Simulation summary

MACE-MPA-0 (machine-learned potential) run on tetragonal HfPd9Sn2 (space group P4/mmm), Sb at the Sn position, site fraction 1/4 finished: substitution energy = 0.54 eV
HSE06 run on V5Co (space group Cmmm) finished: calculated band gap = 0.00 eV
LDA run on orthorhombic AlY (space group Cmcm), (001) face, 6.6 Å thick finished: work function = 3.61 eV
PBEsol run on tetragonal Ba5Mg (space group P4/mmm) finished: calculated band gap = 0.00 eV
r2SCAN run on tetragonal ordered Hf0.25Zr0.5Ti0.25N (space group P4mm), (110) face, 9.0 Å thick finished: density of states within about 0.2 eV of the Fermi level = 0.407 states/eV per atom
PBEsol run on Fe2Co5Si (space group Pbam) finished: net magnetic moment = 1.33 μB per atom
vdW-DF2 run on hexagonal close-packed Ni, (10-11) face, 7.5 Å thick finished: density of states within about 0.2 eV of the Fermi level = 2.199 states/eV per atom, spin polarisation near the Fermi level = -85.21 %, largest spin moment on one atom = 0.708 μB
r2SCAN run on rhombohedral Fe17H3Th2 (space group R-3m), Hf at the Th position, site fraction 1/4 finished: density of states within about 0.4 eV of the Fermi level = 0.576 states/eV per atom, spin polarisation near the Fermi level = -41.54 %, net spin moment of the cell = 78.25 μB, largest spin moment on one atom = 2.704 μB
PBEsol run on rhombohedral GaHf2N (space group R3m), neutral Ga-on-Hf antisite defect (site 1 of 2), 28-site supercell, all Δμ = 0 relative to the elemental phases finished: formation energy = 2.82 eV
HISS run on Fe3Pt2Pd (space group P4/mmm) finished: density of states within about 0.2 eV of the Fermi level = 0.324 states/eV per atom, spin polarisation near the Fermi level = -38.40 %, largest spin moment on one atom = 3.447 μB
r2SCAN run on tetragonal CoIr2Ru (space group P4/mmm) (remark: doubtful) finished: net magnetic moment = 0.53 μB per atom
PBEsol run on monoclinic HfMg2O4 (space group C2/m), (010) face, 8.2 Å thick finished: surface energy = 1.53 J/m²